Calculated properties

formula & system & functional & remark & W 4f7/2 BE (vs. E$_{F}$, one-point calibration to experiment) [eV] & W 4f7/2 chemical shift referenced to the substrate's own W 4f7/2 line [eV] \\
\hline
adsorbate-free W(110) & surface W atom (bonded to H and 10 W, and to C and Al of the adsorbate; 0.1 Å above the adsorbate-free surface's top heavy atom) beside intact adsorbed AlEt3, coverage 0.88 per nm² & PBEsol ΔSCF on r2SCAN+rVV10 geometries & its lab check passed, but had no case like this; at best metastable, as a reacted form is lower & 31.26 & -0.13 \\